Calculated properties

rev-vdW-DF2 gives the (001) surface of FeAs4 (space group C2/m) (13.9 Å film) a theoretical band gap of 0.00 eV.
DFT-HSE06 predicts that a slab cut parallel to the (100) plane of Pt4NiCu5 (around 13 Å in thickness, indices relative to the ordered structure's axes, outermost Cu exchanged for Ag) has a density of states within about 0.2 eV of the Fermi level of 0.284 states/eV per atom, a spin polarisation near the Fermi level of -12.52 % and a largest spin moment on one atom of 1.408 μB.